## rhombohedral ordered Ga0.4Al0.2In0.4As (R3m), at the lattice parameters of Ga2AlIn2Sb5
r2SCAN results
mean distance to the nearest neighbour: 2.686 Å
mean distance from the As site to its 4 nearest neighbours: 2.735 Å

## orthorhombic GaLaO3 (Pnma), (001) plane strained biaxially by +1.5%, remaining dimensions unchanged
r2SCAN results
mean distance to the nearest neighbour: 2.083 Å
shortest distance from Ga to its first shell of neighbours: 1.993 Å
longest distance from Ga to its first shell of neighbours: 2.013 Å

## GeInSbSe (P3m1), on the lattice of GeGaSbSe
r²SCAN+D3(BJ) results
mean distance to the nearest neighbour: 2.598 Å
mean distance from the In site to its 4 nearest neighbours: 2.609 Å

## tetragonal ordered Ti0.5Hf0.5O2 (I41/a), at the lattice parameters of TiGeO4
HSE06 results
mean distance to the nearest neighbour: 1.836 Å
mean distance from the Hf site to its 4 nearest neighbours: 2.047 Å

## CsLaIn2I6 (R3), +1.6% biaxial strain in the (0001) plane, other dimensions held
r2SCAN results
mean distance to the nearest neighbour: 3.314 Å
shortest distance from I to its first shell of neighbours: 3.177 Å
longest distance from I to its first shell of neighbours: 3.846 Å

## monoclinic CdLi2SSe2SiTe (Cm), (001) plane strained biaxially by +2.4%, remaining dimensions unchanged
r2SCAN results
mean distance to the nearest neighbour: 2.379 Å
shortest distance from Te to its first shell of neighbours: 2.536 Å
longest distance from Te to its first shell of neighbours: 2.870 Å

## orthorhombic O4V2Zr (Imma), at the lattice parameters of TiV2O4
HSE06 results
mean distance to the nearest neighbour: 1.971 Å
mean distance from the Zr site to its 4 nearest neighbours: 1.933 Å

## tetragonal AuCl (I41/amd), (001)-plane biaxial strain: +1.5%
r2SCAN results
remark: doubtful
mean distance to the nearest neighbour: 2.306 Å
shortest distance from Au to its first shell of neighbours: 2.306 Å
longest distance from Au to its first shell of neighbours: 2.306 Å

## trigonal Hf2Se4TaTe2 (P3m1), ε = +1% along [1-100], all other strain components zero
r²SCAN+D3(BJ) results
mean distance to the nearest neighbour: 2.689 Å
shortest distance from Hf to its first shell of neighbours: 2.640 Å
longest distance from Hf to its first shell of neighbours: 2.871 Å

## monoclinic As2Cr (C2/m), ε = +4.5% along [001], all other strain components zero
r2SCAN results
mean distance to the nearest neighbour: 2.471 Å
shortest distance from Cr to its first shell of neighbours: 2.467 Å
longest distance from Cr to its first shell of neighbours: 2.918 Å

## Ti2ZrN3 (I4/mmm), on the lattice of Ti2NbN3
r2SCAN results
mean distance to the nearest neighbour: 2.069 Å
mean distance from the Zr site to its 6 nearest neighbours: 2.166 Å

## Mn5Sn (Cmmm), on the lattice of Mn5Ge
PBEsol results
mean distance to the nearest neighbour: 2.355 Å
mean distance from the Sn site to its 12 nearest neighbours: 2.591 Å

## monoclinic Br2CdH4O2 (C2/m), at the lattice parameters of MgH4O2Br2
PBEsol results
mean distance to the nearest neighbour: 1.378 Å
mean distance from the Cd site to its 2 nearest neighbours: 2.195 Å

## tetragonal RuTaVW (P4mm), ε = -4.5% along [110], all other strain components zero
r2SCAN results
mean distance to the nearest neighbour: 2.585 Å
shortest distance from W to its first shell of neighbours: 2.552 Å
longest distance from W to its first shell of neighbours: 3.276 Å

## PoSe2 (C2/m)
HSE06+D3 results
remark: doubtful: the cell's symmetry or starting geometry may have kept it from a lower structure
mean distance to the nearest neighbour: 2.551 Å
mean distance from the Po site to its 2 nearest neighbours: 2.883 Å

## tetragonal Br4Cs2Pd (I4/mmm), at the lattice parameters of Rb2PdBr4
r2SCAN results
mean distance to the nearest neighbour: 2.765 Å
mean distance from the Cs site to its 8 nearest neighbours: 3.536 Å